## W(110) (clean surface), reaction MoF6 → MoF5* + F* at a full inhibitor layer of acetic acid (bound by AcOH → C2H3O2* + ½ H2; 7.4 per nm²), less one molecule per cell,, 1.48 nm² periodic slab model
r²SCAN+rVV10 results
Bader charge of the reacting W atom at the transition state: 0.18 e
Bader charge of the reacting Mo atom at the transition state: 2.81 e
Bader charge of the reacting F atom at the transition state: -0.71 e